Calculated properties

(100)-oriented orthorhombic silver indium disulfide surface (Pmn2<sub>1</sub>, No. 31), film 10.3 angstroms in thickness; PBEsol+D3(BJ) (remark: doubtful: it includes the strain energy of another functional's geometry); E<sub>surf</sub>: 0.6 J/m2
(100)-oriented tetragonal ZrAl<sub>2</sub>Si surface (I4/mmm, No. 139), film 7.7 angstroms in thickness; r²SCAN+rVV10 (remark: doubtful: it includes the strain energy of another functional's geometry); E<sub>surf</sub>: 1.9 J/m2
LaIrZn (P-6m2), (11-20) surface, 10.8 Å film; r²SCAN+D3(BJ)-ATM+SOC; E<sub>surf</sub>: 1.4 J/m2
(010)-oriented orthorhombic MgCd<sub>2</sub>SSe<sub>2</sub> surface (Immm, No. 71), film 11.0 angstroms in thickness; BLYP (remark: doubtful: it includes the strain energy of another functional's geometry); E<sub>surf</sub>: 0.1 J/m2
Ca2Au2Zn (P4/mbm), (100) surface, 3.7 Å film; PET-MAD-S 1.6 (machine-learned potential); E<sub>surf</sub>: 0.9 J/m2
MgPd5Ag4 (P4/mmm), (110) surface, 8.9 Å film; r²SCAN+SOC (remark: doubtful: it includes the strain energy of another functional's geometry); E<sub>surf</sub>: 1.2 J/m2
(10-10)-oriented hexagonal Ti<sub>2</sub>Co<sub>3</sub>Si surface (P6<sub>3</sub>/mmc, No. 194), film 8.3 angstroms in thickness; SOGGA (remark: doubtful: it includes the strain energy of another functional's geometry); E<sub>surf</sub>: 3.1 J/m2
Y2CoZn (P4/mmm), (110) surface, 9.6 Å film; BLYP (remark: doubtful: it includes the strain energy of another functional's geometry); E<sub>surf</sub>: 1.0 J/m2